Q: What does r2SCAN give for TlNbO4 [#30] (remark: doubtful: two programs disagree under PBEsol)?
A: The electron effective mass m* is 0.91 m_0.

Q: What does r2SCAN give for Cu2HgBr2ClI [#1]?
A: The orientationally averaged effective hole mass (harmonic average) is 0.988 m_0, the max. Γ phonon freq. (computed cell) is 237.8 1/cm and the Cu2HgBr3I–Cu2HgCl3I mixing energy (P1 endmembers as reference) is -0.581 meV/atom.

Task: estimate the rVV10 result for germanium tetrafluoride (GeF4) [#217] (pressurized to 2 GPa) (remark: without LO-TO splitting).
Answer: ω_max(Γ) 707 1/cm

Task: estimate the MEAM (force field) result for D022 VNi3 (applied [100]–[001] shear of +1.12%).
Answer: lowest zone-centre optic mode frequency (negative when imaginary) 129.4 1/cm

Q: What does r2SCAN give for RhTeS2 [#12] (biaxially strained by +1.6% in the (001) plane)?
A: The density of electronic states g(E) within roughly 0.2 eV on either side of the Fermi level is 0.309 states/eV per atom, the ⟨vF⟩ is 5.887 10⁵ m/s, the strain energy is 5.954 meV/atom and the average in-plane stress (σxx + σyy)/2 (tensile > 0) is 2.709 GPa.

Task: estimate the HSE06 result for Zr3C2 [#164].
Answer: density of electronic states g(E) within roughly 0.2 eV on either side of the Fermi level 0.425 states/eV per atom

Q: What does PBEsol give for In5As4P [Imm2]?
A: The formation energy is -0.20 eV/atom.

Q: What does r2SCAN give for Cs2NaLi3F6 [#5]?
A: The average distance from Na to its 5 nearest neighbors is 2.221 Å and the average distance from Li to its 5 nearest neighbors is 2.072 Å.

Q: What does TM give for PtCoSi [F-43m]?
A: The density of electronic states g(E) within roughly 0.2 eV on either side of the Fermi level is 0.461 states/eV per atom and the ⟨vF⟩ is 6.247 10⁵ m/s.

Task: estimate the BEEF-vdW result for Mg4Au2In [#166].
Answer: formation energy -0.34 eV/atom

In the lab, Al2TiO5 (Cmcm) shows a formation enthalpy of -2625.5 kJ/mol (298 K).
Q: What does LDA give for tialite (aluminum titanate) (remark: doubtful: it includes the strain energy of another functional's geometry)?
A: The formation energy is -3.39 eV/atom.

Q: What does HSE06 give for Rb2PdF6 [#164]?
A: The computed minimum direct energy gap is 4.658 eV, the Voigt–Reuss–Hill shear modulus is 9.42 GPa, the aggregate Young's modulus Y (VRH) is 24.63 GPa, the C11 is 46.14 GPa, the C12 is 16.67 GPa and the C13 is 11.06 GPa.

Q: What does r2SCAN+rVV10 give for indium phosphide (InP) [#129] (remark: doubtful)?
A: The density of electronic states g(E) within roughly 0.2 eV on either side of the Fermi level is 0.357 states/eV per atom and the ⟨vF⟩ is 3.323 10⁵ m/s.

Task: estimate the GAM result for Na4PdPtSe4 [Cm] (remark: doubtful: it includes the strain energy of another functional's geometry).
Answer: formation energy -0.62 eV/atom

Task: estimate the CAM-B3LYP result for InHOSe [#11].
Answer: computed minimum direct energy gap 4.374 eV

Q: What does optB88-vdW give for SrCaIr4Ge4 [Cmmm]?
A: The density of electronic states g(E) within roughly 0.2 eV on either side of the Fermi level is 0.279 states/eV per atom.

Task: estimate the r2SCAN+D3(BJ) result for AuPSeS [#1].
Answer: V/N 23.3 A^3/atom

Task: estimate the r2SCAN result for SnSi6C [#6] (biaxially strained by -2.25% in the (100) plane).
Answer: strain energy 14.57 meV/atom and average in-plane stress (σxx + σyy)/2 (tensile > 0) -5.766 GPa

Q: What does HSE06 give for PoGa2S4 [#87]?
A: The computed bandgap is 2.54 eV.

Q: What does PET-OMat-S (machine-learned potential) give for ordered Mg0.2Cd0.4Zn0.4S [#44] (biaxially strained by +1% in the (001) plane)?
A: The lowest zone-centre optic mode frequency (negative when imaginary) is 45.57 1/cm.

Task: estimate the LAK result for Mg2STe [R3m] (+4.5% biaxial strain in the (0001) plane).
Answer: strain energy 29.32 meV/atom and average in-plane stress (σxx + σyy)/2 (tensile > 0) 3.477 GPa

Task: estimate the WC result for Ca4Bi2O [#139].
Answer: computed bandgap 0.79 eV

Task: estimate the r2SCAN0 result for Ga3AlSbP3 [Pm].
Answer: computed bandgap 1.83 eV

Task: estimate the r2SCAN result for MgCdZnO3 [#156].
Answer: a-axis lattice constant 3.317 Å, c 8.348 Å, crystal density 5.220 g/cm3, mean distance to the closest neighbouring atom 1.997 Å, shortest center-to-vertex distance in the Cd coordination polyhedron 2.165 Å and longest Cd–neighbour distance in the first coordination sphere 2.203 Å

Q: What does r2SCAN give for PbSiGe4 [#9]?
A: The V/N is 24.8 A^3/atom.

Q: What does HSE12s+SOC give for TaAl [#187]?
A: The V/N is 17.0 A^3/atom.

Task: estimate the HISS result for Ti2As [#139].
Answer: V/N 15.5 A^3/atom

Task: estimate the PBEsol result for Sc2ZnO4 [#160] (pressurized to 8 GPa).
Answer: computed minimum direct energy gap 3.131 eV

Q: What does PBEsol give for CaZr2Pt3 [P4/mmm]?
A: The V/N is 19.6 A^3/atom.

Task: estimate the PBEsol result for Zr3Co4Ge4 [#71].
Answer: bulk modulus B 181 GPa

Task: estimate the PBEsol result for KAuO2 [C2/m].
Answer: computed minimum direct energy gap 1.716 eV

Q: What does PBEsol give for SiGe5Sb8 [Cc] (remark: without LO-TO splitting)?
A: The ω_max(Γ) is 322 1/cm.